DFT results

Q: What does DFT (r2SCAN) give for a phosphorus substitutional on sulfur (PS) (site 5 of 6) in HgZn2S3 (P3m1, #156) (1-in-18 replacement)?
A: The lattice constant a is 3.902 Å, the lattice constant c is 19.63 Å, the mean distance from the doped site to its 4 nearest neighbours is 2.400 Å and the change in volume per atom is -0.109 %.

Q: What does DFT (PBEsol) give for a hafnium substitutional on zirconium (Hf(Zr)) in ZrV2 (I41/amd, #141) (+2.4% biaxial strain in the (001) plane, 1/8 doping)?
A: The lattice constant a is 5.253 Å, the lattice constant c is 6.997 Å, the mean distance from the doped site to its 16 nearest neighbours is 3.039 Å and the change in volume per atom is -0.156 %.

Q: What does rev-vdW-DF2 give for PbSn2O3 (P4/nmm)?
A: The lattice constant a is 3.899 Å and the lattice constant c is 14.89 Å.

Q: What does DFT (PBEsol) give for MgZnO2 (P4/mmm, #123)?
A: The lattice constant a is 3.002 Å and the lattice constant c is 4.236 Å.

Q: What does DFT (PBEsol) give for CsCl-type TiZn?
A: The lattice constant a is 3.100 Å, the density is 6.313 g/cm³, the mean distance to the nearest neighbour is 2.685 Å and the shortest distance between two atoms is 2.685 Å.
As measured, it has a = 3.146 Å (B2 (CsCl type)).

Task: estimate the DFT (PBEsol) result for CdHgSTe (P3m1).
Answer: lattice constant a 4.374 Å and lattice constant c 14.28 Å

Q: What does DFT (PBEsol) give for zinc-blende InAs (F-43m)?
A: The lattice constant a is 6.092 Å, the density is 5.575 g/cm³, the mean distance to the nearest neighbour is 2.638 Å and the shortest distance between two atoms is 2.638 Å.
As measured, InAs (F-43m) has a = 6.058 Å (298 K) and a density of 5.667 g/cm³ (cubic, 300 K).

Q: What does DFT (PBEsol) give for YRu3Al2 (P6/mmm, #191)?
A: The lattice constant a is 5.413 Å and the lattice constant c is 3.916 Å.

Task: estimate the DFT (r2SCAN) result for a gallium substitutional on cadmium (GaCd) in defect chalcopyrite cadmium indium telluride (1-in-5 replacement).
Answer: lattice constant a 6.338 Å, lattice constant c 12.62 Å, mean distance from the doped site to its 4 nearest neighbours 2.705 Å and change in volume per atom -0.556 %

Q: What does DFT (PBEsol) give for InGaN2 (R3m, #160)?
A: The lattice constant a is 3.352 Å, the lattice constant c is 16.55 Å, the density is 6.573 g/cm³, the mean distance to the nearest neighbour is 1.994 Å and the shortest distance between two atoms is 1.921 Å.

Task: estimate the DFT (PBEsol) result for an aluminum substitutional on germanium (AlGe) (4-fold site) in γ-germanium(IV) nitride (Fd-3m, #227) (1-in-12 replacement).
Answer: lattice constant a 8.254 Å, mean distance from the doped site to its 4 nearest neighbours 1.912 Å and change in volume per atom 0.199 %

Task: estimate the PBE+D3(BJ) result for W3MoSSe7 (P3m1, #156).
Answer: lattice constant a 3.263 Å and lattice constant c 25.39 Å

Task: estimate the rev-vdW-DF2 result for an arsenic substitutional on selenium (AsSe) (site 2 of 3) in W2SSe3 (P3m1, #156) (1-in-12 replacement).
Answer: lattice constant a 3.281 Å, lattice constant c 12.74 Å, mean distance from the doped site to its 3 nearest neighbours 2.562 Å and change in volume per atom -0.652 %

Q: What does DFT (r2SCAN) give for In2AlBSb4 (Pmm2, #25)?
A: The lattice constant a is 4.299 Å, the lattice constant b is 8.651 Å, the lattice constant c is 6.241 Å, the density is 5.397 g/cm³, the mean distance to the nearest neighbour is 2.540 Å and the mean distance from Sb to its nearest neighbour is 2.444 Å.

Q: What does DFT (PBEsol) give for a nanosheet of MgI2 (magnesium iodide)?
A: The lattice constant a is 4.127 Å and the height between the outermost atoms is 3.337 Å.

Task: estimate the DFT (PBEsol) result for Ta3Nb2C5 (Cm, #8).
Answer: lattice constant a 12.59 Å, lattice constant b 3.026 Å, lattice constant c 5.965 Å, density 11.55 g/cm³, mean distance to the nearest neighbour 2.252 Å and β of the conventional cell 94.04 °